Computed values

At the r2SCAN level, OsRh2Ir2Pt (space group P4mm) shows a mean atomic volume of 14.2 Å³/atom. According to r2SCAN, Ni15LiSi6Te6 (space group P-31m) has a net magnetic moment μ of 0.00 Bohr magnetons per atom. At the HSE06 level, Ca3Ga3Ge2TaO14 (space group P321) shows a calculated smallest direct band-gap energy Eg,dir of 5.53 eV, a calculated fundamental gap including spin–orbit effects of 5.44 eV, a mass density of 4.98 g/cm³ and an E_compound − E_competing phases of 15 meV/atom. At the r2SCAN level, Ca3LaFe8As8 (space group P222) shows a mean atomic volume of 18.8 Å³/atom. At the r2SCAN level, WTa11TiSi3B14 (space group Pmmn) shows a G-modulus of 221 GPa and a Young modulus of 527 GPa. At the r2SCAN level, ThBaS3 (space group Pnma) shows a mass density of 5.75 g/cm³, an E_compound − E_competing phases of 46 meV/atom and a cohesive energy Ec of 5.73 eV atom⁻¹. At the r2SCAN level, Bi7La7CaTeO32 (space group P2) shows a mean atomic volume of 14.6 Å³/atom. According to r2SCAN+rVV10, K3Co2Se3F (space group Amm2) (remark: the magnetic order is undecided) has a maximum magnetic moment on an individual atom of 2.14 μB and a magnetisation μ0M of 0.00 T. According to r2SCAN, Sn3CoO7 (space group P-1) has a compression modulus of 178 GPa. At the HSE06 level, Ca20PbHgSn6As6Se18 (space group P-3m1) shows a calculated energy gap of 0.00 eV. According to HSEsol, Ag16Mg8RuSi7Se32 (space group P-42m) has a calculated fundamental gap including spin–orbit effects of 1.20 eV, a mass density of 5.02 g/cm³ and an E_compound − E_competing phases of 76 meV/atom. At the r2SCAN+U+rVV10 level, NiVTcO7 (space group R-3) shows a maximum magnetic moment on an individual atom of 1.68 μB, a magnetisation μ0M of 0.00 T and a min(E_non-FM) − EFM of -1 meV per magnetic atom.